Calculated properties

Q: What does LDA on r2SCAN+rVV10 geometries give for a free-standing (001) film of 2 cation layers cut from α-PbO2-type (Pbcn) TiO2 (indexed on a 4.5 × 5.5 × 4.9 Å cell, bare) (remark: not checked against measurements; the film left that phase as it relaxed, and what it became depends on the search; these methods wrongly put other TiO2 phases below rutile)?
A: The energy relative to the bulk rutile (P42/mnm) phase is 960.7 meV per cation.